DFT results

When a free-standing 0.68 nm thick (11-20) film of Ru [P63/mmc] (5 atomic layers) is calculated with RPBE on rescaled r2SCAN geometries (remark: functionals differ widely on its moments), the largest atomic moment, m_max is 0.32 Bohr magnetons, the lowest site magnetic moment (largest moment taken as positive) is 0.01 Bohr magnetons and the sum of local magnetic moments per 10-atom cell is 1.38 Bohr magnetons.

We ran PBEsol on rescaled r2SCAN geometries on a free-standing (110) slab, 2.95 nm thick, of Al1 Ru1 [Pm-3m] (14 atomic planes, ordered array of 7.9 N adatoms per nm² on the upper surface) (remark: functionals differ widely on its moments) and found that its largest atomic moment, m_max is 0.00 Bohr magnetons.

When a free-standing (100) slab, 0.44 nm thick, of Co1 Si1 [P2₁3] (8 layers of atoms, each face ending in cobalt and silicon, cut 1.32 Å above the Co/Si layer beneath) is calculated with RPBE on rescaled r2SCAN geometries (remark: functionals differ widely on its moments), the largest atomic moment, m_max is 1.03 Bohr magnetons, the lowest site magnetic moment (largest moment taken as positive) is -0.01 Bohr magnetons and the sum of local magnetic moments per 8-atom cell is 2.80 Bohr magnetons.

We ran PBEsol on brittle cleavage along a (0001) sheet of Se solutes occupying Co lattice sites in Co [P6₃/mmc] (Se coverage 4.78 atoms nm⁻² or 1 per 4 primitive 1×1 cells, no net cell charge, cleavage through a 1.98 Å interlayer gap) and found that its maximum atomic moment m_max at a rigid cleavage opening of 2.2 Å is 1.77 Bohr magnetons and its maximum local magnetic moment at large rigid separation is 1.77 Bohr magnetons.